Computed values

gas-phase reaction HfCpCl3 + Si(OH)(OSiH3)3 → Hf(OH)Cl3 + Si(OSiH3)3(cyclo[CHCHCHCHCH]), second reactant: a molecular model of a lone silanol; surface modeled: silica | r2SCAN-D4//ωB97X-D3(BJ) (remark: not checked against measurements; the saddle lies below the separated products; another of the model's groups binds in the highest saddle, which may lie too low) | activation enthalpy at 298 K (from separated reactants, singlet path): 102.8 kJ/mol
SiH<sub>2</sub>I<sub>2</sub>* ⟶ SiH<sub>2</sub>I* + I* on a 5.2 nm⁻² I-precovered, Si-terminated NbSi<sub>2</sub>(10-12) surface, 1.53 nm² of surface per periodic cell | harmonic transition-state theory on rev-vdW-DF2 (remark: this method missed its lab check on clean surfaces' barriers; the surface itself rearranges; an adsorbed state may be short-lived; a lower path, on which other bonds change too, may exist) | log10 of the backward rate constant in s⁻¹ (300 °C, per site at unit coverages): -4.1
bare Mo(110) surface, band of the Si-H stretch of SiH bonded to four Mo (one mode per cell) at the reacting site after the step SiH3* → SiH2* + H* (earlier: SiH4 dissociates at its bond to H), cell covering 1.1 square nanometres | rev-vdW-DF2 (remark: the product may have lower forms) | mean length of the stretching bonds: 1.499 Å
elementary step CH<sub>3</sub>CH<sub>2</sub>OH(ad) → CH<sub>3</sub>CH<sub>2</sub>O(ad) + H(ad) on acac-modified Ir(111) (ligand density 3.1 nm⁻²), 1.61 nm² cell, acac: acetylacetonate | optB88-vdW//rev-vdW-DF2 (remark: the same calculation in rev-vdW-DF2 missed its lab check on clean surfaces' barriers; the layer has a lower arrangement that the search missed; the layer rearranges into a lower form than its reference; the search may have missed a lower arrangement of the layer) | activation barrier from the adsorbed reactant: 0.80 eV
wurtzite OZn, zinc-site molybdenum, defects with charge +2 and 2 unpaired electrons, no phonon scattering by free carriers, mean over crystal directions | r2SCAN + T-matrix and Boltzmann transport (remark: this method missed its lab check on dopants that give free carriers; the defect's scattering is probably a little low; leaves out scattering by the defect's spin or reorientation; rough, as an atom is too loosely held to be harmonic; its structure depends on the supercell's size) | lattice thermal conductivity at 300 K (1e17 defects/cm³): 47.9 W/(m K) | lattice thermal conductivity at 300 K (1e18 defects/cm³): 47.0 W/(m K) | lattice thermal conductivity at 300 K (1e19 defects/cm³): 42.1 W/(m K) | lattice thermal conductivity at 300 K (1e20 defects/cm³): 26.6 W/(m K) | lattice thermal conductivity at 300 K (1e21 defects/cm³): 9.48 W/(m K)
extra Ni in BPSG doped at 3 B and 2 P per 14 Si, average of the lowest-energy sites of the cells | DD-PBE0 on r2SCAN geometries (remark: not checked against measurements; the glass is a bond-switching model) | transition level above valence band (+2/+1): 4.46 eV | transition level above valence band (+1/-1): 6.99 eV
Mo substituting for Ni at the Σ11 (113)[1-10] symmetric tilt grain boundary in fluorite NiSi2, one solute atom per 0.72 nm² | RPBE (remark: not checked against measurements) | segregation energy from a substitutional site in bulk NiSi2 (negative if bound) (most stable site): -0.75 eV
α-Al<sub>2</sub>O<sub>3</sub> (surface orientation (0001), no adsorbates), ordered monolayer of the carboxylic acid C7HF5O2 (R-COOH → RCOO* + H*, R = pentafluorophenyl, H* on a surface anion), surface density 2.04 molecules per nm², 2 in each cell | rev-vdW-DF2 (remark: this kind of calculation missed its lab check; such tilts were far too large; a surface atom has sunk, which raises the work function, and another form may be as low) | mean tilt of the tails from the surface normal: 65.5 degrees
gaseous LaCl3(thf), name: trichloro(tetrahydrofuran)lanthanum | G0W0@ωB97X-D3(BJ)//ωB97X-D3(BJ) (remark: not checked against measurements) | binding energy of occupied level 19 (counted from the highest, with levels of like energy grouped): 25.3 eV | binding energy of occupied level 20 (counted from the highest, with levels of like energy grouped): 26.0 eV | binding energy of occupied level 21 (counted from the highest, with levels of like energy grouped): 26.7 eV | binding energy of occupied level 22 (counted from the highest, with levels of like energy grouped): 26.7 eV | binding energy of occupied level 23 (counted from the highest, with levels of like energy grouped): 33.6 eV
alpha-GaN, complex formed by gallium-site zinc and gallium-site lithium, overall spin moment 1 μB when the defect charge is 0, 2 μB when it is -1, metastable arrangement when it is -1 | HSE06 (remark: from an extrapolated curve; such barriers missed their lab check, and real ones can be far lower) | Marcus capture barrier (electron capture at charge 0): 0.09 eV | classical capture barrier from the configuration-coordinate curves (hole capture at charge -1): 1.32 eV | Marcus capture barrier (hole capture at charge -1): 0.83 eV
non-crystalline Ga-Zn oxide of metal composition Ga:Zn = 1:1, O atom (bonded to 1 Ga and 3 Zn at 1.85 to 2.11 Å), no defects, quench #6 | LAK on r2SCAN geometries (remark: such values missed their lab check; a learned potential made the glass) | quadrupole coupling C_Q of ¹⁷O: 2.94 MHz
tetragonal BaO<sub>3</sub>Ti (P4mm), titanium-site iridium | G₀W₀@r2SCAN + r2SCAN relaxation energies (remark: the perfect host is probably unstable at 0 K; spin-orbit coupling matters here, and is left out; less sure for a partly filled d or f shell; a charge may not be stable; the host's gap is unsure; not converged with the cell's size; not checked against measurements) | transition level above valence band (0/-1): 1.63 eV
2H-WSe2 (P63/mmc) with Sb on 2.08% of the Se sites (6.7×10²⁰ cm⁻³), bulk layered crystal, periodic array of neutral dopants, at the undoped r2SCAN+rVV10 lattice, no spin-orbit coupling | HSE06 on r2SCAN+rVV10 geometries (remark: not checked against measurements) | number of free holes per dopant: 1 | computed band gap of the undoped host: 1.497 eV
CCHCHCC adsorbed on Rh(211) with an O precoverage of 16.9 nm⁻², 1.07 nm² of surface per periodic cell | rev-vdW-DF2 (remark: the surface itself rearranges; the layer rearranges into a higher form than its reference, and a lower one may exist; the layer has a lower arrangement that the search missed; may include a further rebuilding of the surface; the layer is metastable) | net Bader charge on the adsorbate: -0.49 e | work function change on adsorption: -0.31 eV | highest harmonic wavenumber of the adsorbate: 3088 cm-1
(CH3)3SiH on the clean Ta(110) surface, associative (non-dissociative) adsorption at 0.81 nm⁻² | vdW-DF2 (remark: at best metastable, as a reacted form is lower in r2SCAN+rVV10) | shortest bond from adsorbate H to surface Ta: 2.09 Å
amorphous mixed oxide of indium, gallium and zinc in the atomic proportions 2:1:2, O atom (neighbours Ga at 1.85 Å (which has 5 O), Zn at 1.97 Å (4 O), In at 2.20 Å (6 O), In at 2.58 Å (6 O)), pristine structure from quench run 6, 1 eV line broadening, absolute energy scale set by the measured peak of ZnO | LAK with a full core hole on r2SCAN geometries (remark: not checked against measurements; a learned potential made the glass) | peak cross-section of the O K-edge absorption (1st of 3 peaks): 1.05 Mb | peak cross-section of the O K-edge absorption (2nd of 3 peaks): 0.72 Mb | peak cross-section of the O K-edge absorption (3rd of 3 peaks): 0.49 Mb
Mo/o-ZrO<sub>2</sub>/Mo stack in short circuit ((001)-oriented Pca2_1 film, (110)-oriented metal), 8 cation planes thick, bcc Mo strained to fit the film, abrupt single-domain model, polarization counted from cubic fluorite, polarized from bottom to top, with one O moved from the film's outermost layer into the electrode at the bottom interface, one per 80 Å², neutral cell | PBEsol on r2SCAN+rVV10 geometries (remark: the same calculation in r2SCAN+rVV10 missed its lab check) | energy to move that O into the electrode: 2.88 eV
gaseous TiCl3(NCO), name: trichloro(isocyanato)titanium | binary-encounter-Bethe (BEB) theory on G0W0 levels//ωB97X-D3(BJ) (remark: not checked against measurements) | peak total electron-impact ionization cross section: 17.6 Å² | electron energy at the peak of the ionization cross section: 77 eV
second transition state in the aqueous oxidation of the Si-Si bond of SiF2-Si on an edge of a ten-atom cage cut from silicon and capped with H, as on a (100) face (a cluster model of silicon) by H2SO5, 3 further explicit waters, etchant at 1 mol/L, its parts already together, multistep oxidation; at this point: Si-O forms, Si-Si breaks, O-O breaks and H transfer | B3LYP-D4/C-PCM | Si-Si distance (bond to the leaving group): 2.429 Å | magnitude of the imaginary frequency: 350 cm-1
the gas-phase ligand exchange TaH(CH3)3Cl + AlH3 → TaH2(CH3)3 + AlH2Cl | collision-limit rate theory on ωB97M-V//ωB97X-D3(BJ) (remark: not checked against measurements; no saddle was found, and the real rate may be far lower; the pair may be trapped as a complex) | log10 of an upper bound on the reaction probability per collision (100 °C, high-pressure limit): -0.6 | log10 of an upper bound on the reaction probability per collision (200 °C, high-pressure limit): -0.3 | log10 of an upper bound on the reaction probability per collision (300 °C, high-pressure limit): -0.2 | log10 of an upper bound on the reaction probability per collision (400 °C, high-pressure limit): -0.2
bixbyite In2O3 (Ia-3), Mg on In's site next to Zr on In's site, in its lowest form at each charge | HSEsol (remark: not checked against measurements) | transition level above valence band (+1/0): 0.32 eV | pressure coefficient of the transition level's height above the valence band (+1/0): -7 meV/GPa | pressure coefficient of the transition level's depth below the conduction band (+1/0): 41 meV/GPa
non-crystalline Ga-Zn oxide of metal composition Ga:Zn = 5:1, O atom (bonded to 2 Ga and 1 Zn at 1.86 to 2.09 Å), no defects, quench #6 | r2SCAN with semicore states (remark: such values missed their lab check; a learned potential made the glass) | quadrupole coupling C_Q of ¹⁷O: 5.56 MHz
amorphous In-Ga oxide (In:Ga = 2:1), O atom (neighbours Ga at 1.80 Å (which has 4 O), Ga at 1.81 Å (4 O); 1.99 Å from the defect) at an O vacancy (charge 0; the missing O was bonded to 2 In and 1 Ga; nearest metals In at 1.7 Å, In at 1.7 Å, Ga at 2.6 Å, Ga at 3.1 Å and Ga at 3.3 Å), 1 eV broadening, energy scale calibrated to ZnO's measured peak | r2SCAN with half a core hole (remark: such values missed their lab check; a learned potential made the glass; it may ionize in a larger cell) | onset of the O K-edge absorption (where the cross-section reaches 0.25 Mb): 531.85 eV | centroid of the O K-edge absorption (over 528 to 548 eV): 538.87 eV | peak energy of the O K-edge absorption (1st of 3 peaks): 534.7 eV | peak energy of the O K-edge absorption (2nd of 3 peaks): 537.3 eV | peak energy of the O K-edge absorption (3rd of 3 peaks): 544.5 eV
ZrSi<sub>2</sub> (zirconium silicide) (Cmcm), silicon-site aluminum, lowest-energy inequivalent site | PBEsol on r2SCAN geometries (remark: not checked against measurements) | solution energy (against bulk Al and bulk Si): 0.07 eV
cleavage of AlI<sub>3</sub>* into AlI<sub>2</sub>* and I* on the (111) face of Al/Sc-terminated Al<sub>3</sub>Sc predosed with 2.5 Me-amd per square nanometre, 2.03 nm² cell, Me-amd: N,N'-dimethylacetamidinate | rev-vdW-DF2 | Al-I distance in the transition state (breaking bond): 3.26 Å | magnitude of the transition state's imaginary frequency (rigid slab): 23 cm-1 | net Bader charge on the adsorbate in the transition state: -1.26 e | zero-point correction to the forward barrier: -0.01 eV
the product complex of the gas-phase abstraction Ta(CH3)3Cl2 + CF3 → Ta(CH2)(CH3)2Cl2 + CHF3, doublet | PW6B95-D3(BJ)//ωB97X-D3(BJ) (remark: not checked against measurements) | enthalpy at 298 K relative to the separated reactants: -44.9 kJ/mol
rutile GeO2 (P42/mnm), Tc on Ge's site, net spin 1 μB at charge +2 and 2 μB at charge +1 | DD-r2SCAN (remark: such values missed their lab check) | emission width at 0 K (electron capture at charge +2): 0.57 eV
rutile O<sub>2</sub>Sn, tin-site bismuth, charge 0, spin 1/2, about D2h symmetry, nucleus: Bi with 6 O at 2.16 to 2.18 Å, part of the defect and with the most spin | HSE06 (remark: the isotropic part lacks core polarization) | principal ²⁰⁹Bi hyperfine value (smallest in size): 30011 MHz | principal ²⁰⁹Bi hyperfine value (middle in size): 30029 MHz | principal ²⁰⁹Bi hyperfine value (largest in size): 30039 MHz
RuF2 on Al/Ru-terminated RuAl(110) | rev-vdW-DF2 (remark: this method missed its lab check) | formation energy (against Ru(s), HF(g) and H2(g)): -0.31 eV
a shorted capacitor of tetragonal (P4mm) PbZr0.5Ti0.5O3 (001) between Ni(001) electrodes, 17 cation planes thick, ending in (Zr,Ti)O2, ordered alloy, fcc Ni strained to fit the film, abrupt single-domain model, planes counted from the interface that the polarization points away from | r2SCAN+rVV10 (remark: not checked against measurements) | density of states at the Fermi level in cation plane 7: 2.6e-06 per eV per cation | density of states at the Fermi level in cation plane 8: 7.5e-07 per eV per cation | density of states at the Fermi level in cation plane 9: 1.6e-06 per eV per cation | density of states at the Fermi level in cation plane 10: 4.8e-06 per eV per cation | density of states at the Fermi level in cation plane 11: 3.8e-05 per eV per cation | density of states at the Fermi level in cation plane 12: 0.00013 per eV per cation
amorphous In-Zn oxide (In:Zn = 1:5), Zn atom (with a share of the trapped electrons; neighbours O at 1.93, 1.98 and 2.07 Å; nearest metal Zn at 2.43 Å; 1.5 Å from the defect) at an O vacancy (charge 0; the missing O was bonded to 1 In and 3 Zn; nearest metals Zn at 1.3 Å, Zn at 1.5 Å, Zn at 2.1 Å, In at 2.6 Å and In at 3.4 Å) | r²SCAN (remark: a learned potential made the glass; includes a lasting rearrangement of the glass) | gain of s electrons in the atom's sphere (relative to the same atom without the defect): 0.06
interstitial B at the Σ9 (221)[1-10] symmetric tilt grain boundary in CsCl-type NiAl, one B atom per 0.25 nm² of boundary, pulled along its normal at 0 K with the lateral lattice held, 56-site bicrystal 4.0 Å across at its narrowest with boundaries 14 Å apart, strain counted from the clean bicrystal's length, tension positive | RPBE (remark: a lower structure of the boundary may exist) | normal stress (at 0% strain): -5.7 GPa | normal stress (at 3% strain): 1.2 GPa | normal stress (at 6% strain): 6.6 GPa | normal stress (at 9% strain): 10.5 GPa | normal stress (at 12% strain): 12.9 GPa | normal stress (at 15% strain): 14.8 GPa